{"formula": "4H-silicon carbide", "case": "Sc_Si–C_i pair, in its lowest form at each charge", "xc": "DD-r²SCAN", "remark": "not checked against measurements", "lowest eigenvalue of the elastic dipole tensor in charge state -1, with the Fermi level at the VBM (positive for lattice expansion) [eV]": 17.0, "elastic dipole P_mid (intermediate eigenvalue, positive for outward expansion of the crystal), charge -1, EF = VBM [eV]": 26.3, "maximum eigenvalue of the elastic dipole tensor Pij for q = -1 and EF = E_VBM (positive = expansive) [eV]": 44.0}